{"compound": "As dangling bond with one As, one Ga and one In back-bond near the Al2O3/As-terminated In0.5Ga0.5As(001) interface", "system": "1.3 Å into the In0.5Ga0.5As from interface 1, the upper As-terminated (001) face of In0.5Ga0.5As against Al2O3, total charge -1, reaction: As-H → bare As + H in a nearby bond", "method": "DFT (r2SCAN)", "remark": "one path at one site in one model; the bonds that change differ from those named; an end point may not be fully relaxed; may include a change elsewhere in the stack; more than one step, with one saddle converged; the path dips below its end; only H's modes are counted; not checked against measurements", "ΔZPE of the forward barrier for H [eV]": -0.033, "zero-point energy correction to the forward activation energy, with deuterium [eV]": -0.024, "change in reverse barrier height due to zero-point energy, H case [eV]": -0.024, "ΔZPE of the reverse barrier with deuterium [eV]": -0.017, "ZPE correction to the reaction energy (H) [eV]": -0.010, "zero-point energy contribution to ΔE of reaction, with deuterium [eV]": -0.007}